Computed values

δ-titanium(II) hydride, uniaxial strain ε = -1.2% along [111] by WC => density of states within about 0.2 eV of the Fermi energy 0.557 states/eV per atom, ⟨vF⟩ 1.954 10⁵ m/s
Mg3Pt3SbSn (space group Pmm2) by SevenNet-l3i5 (machine-learned potential) (remark: doubtful: it relaxed to a cell whose proportions differ from the given one's by over 8%) => lowest optical phonon frequency at Γ (imaginary shown as negative) -25.22 cm⁻¹